## (001) NdMnGeH surface in P4/nmm, outermost layer Nd, subsurface Ge
r²SCAN results
WF: 2.58 eV

## (011) Ta2NbW3Mo6 surface in Immm, outermost layer a half-occupied layer of Nb, subsurface Mo
r²SCAN results
WF: 3.76 eV

## CeCuAl3 in I4mm, (112) surface, ending in Cu over CeAl2
r²SCAN results
WF: 3.81 eV

## (100) ordered Mg0.5Zn0.5Ag surface in Fm-3m, outermost layer MgZn, subsurface 2 Ag
r²SCAN results
WF: 3.37 eV

## (101) ScNb2Al4 surface in I4/mmm, outermost layer 2 Al, subsurface Nb
r²SCAN results
WF: 4.52 eV

## (001) La6SbP2Te3 surface in C2/m, outermost layer a half-occupied layer of Sb, subsurface La
r²SCAN+rVV10 results
WF: 3.75 eV

## (11-2) Pd5Ge surface in C2/m, outermost layer 2 Pd, subsurface PdGe
r²SCAN results
WF: 4.96 eV

## (0001) BaSrAg2P2 surface in P-3m1, outermost layer a half-occupied layer of Ba, subsurface AgP
r²SCAN+rVV10 results
remark: The ionisation energy lies outside the usual range, so it may be wrong
WF: 1.74 eV

## (100) Zr4CN3 surface in Pm-3m, outermost layer Zr2N2, subsurface Zr2CN
r²SCAN results
WF: 2.13 eV

## CaPt4Au in F-43m, (111) surface, ending in 3 Pt over Au
r²SCAN results
WF: 5.53 eV

## (010) Sc3Ge7 surface in Cmmm, outermost layer Sc, subsurface Ge
r²SCAN results
WF: 2.76 eV

## Cr3RhN in Pm-3m, (111) surface, ending in Cr3Rh over N
r²SCAN results
WF: 4.72 eV

## (21-30) Ba3N surface in P63/mcm, outermost layer a half-occupied layer of N, subsurface Ba
r²SCAN+rVV10 results
WF: 2.59 eV

## (100) CsCl-type PdIn surface, outermost layer a half-occupied layer of In, subsurface Pd
r²SCAN results
WF: 4.00 eV

## (01-12) shandite-type Ni3Sn2S2 surface in R-3m, outermost layer NiSn2, subsurface S
r²SCAN results
WF: 4.18 eV

## (001) MnCo2 surface in Cmcm, outermost layer MnCo2, subsurface MnCo2
r²SCAN results
WF: 4.49 eV